Calculated properties

cubic indium phosphide (#216), neutral P vacancy, 32-atom supercell; AM05 (remark: doubtful); net μ_spin per cell 0.486 Bohr magnetons; maximum site-projected spin moment 0.032 Bohr magnetons
Ge3Si3N8 (P-6), neutral N vacancy (next to 3 Si), 28-atom cell; r2SCAN+rVV10 (remark: doubtful); net μ_spin per cell 1 Bohr magnetons
C6 Pb1 Si5 (#156), Al substitutional on Si (site 3 of 5), on 1 of 15 sublattice sites; DFT (r2SCAN) (remark: doubtful); net μ_spin per cell 0.280 Bohr magnetons; maximum site-projected spin moment 0.044 Bohr magnetons
Cr1 Ga1 O3 (#161), neutral Cr vacancy, 40-atom supercell; DFT-PBEsol; net μ_spin per cell 18 Bohr magnetons; maximum site-projected spin moment 2.711 Bohr magnetons